formula	symmetry	case	method	remark	energy difference ΔE with respect to the P2 ordered configuration [meV per atom]
Hf<sub>2</sub>S<sub>8</sub>SnZr	No. 12	-	BEEF-vdW	doubtful: it includes the strain energy of another functional's geometry	0.024
AlAs<sub>2</sub>GaIn<sub>2</sub>P<sub>2</sub>	No. 46	-	PET-OMat-S (machine-learned potential)	-	5.731
Ge<sub>3</sub>HfO<sub>8</sub>	No. 2	P-1 chemical order, 41% hetero-pairs	PET-MAD-S 1.6+D3(BJ) (machine-learned potential)	-	-2.129